When the reaction O-H* + SiMe3(NMe2) → O-SiMe3* + HNMe2 (SiMe3(NMe2) = (dimethylamino)trimethylsilane) on amorphous MoO3 with 4.1 OH per nm² (a model of molybdenum's native oxide) (1.46 nm² cell, gas at 10 Pa) is calculated with transition-state theory on rev-vdW-DF2//r2SCAN+rVV10 (remark: this method missed its lab check on sticking probabilities; a lower, reacted state exists; from a constrained structure, not a true saddle; one patch of a glass that a learned potential made; with estimated vibrations), the log10 of the reactive sticking coefficient at 250 °C is -3.8.

We ran transition-state theory on r2SCAN+rVV10 on the reaction Mo(PhEt)2 → C16H19Mo* + H* (by C-H scission; Mo(PhEt)2 = bis(ethylbenzene)molybdenum) at a full inhibitor layer of butanethiol (bound by BuSH → C4H9* + S* + ½ H2; 2.7 per nm²), less one molecule per cell, on bare tungsten(110) (cell footprint 1.48 nm², gas pressure set to 10 Pa) (remark: not checked against measurements; a structure isn't fully relaxed; with estimated vibrations) and found that its log10 of the reactive sticking coefficient at 250 °C is 0.0.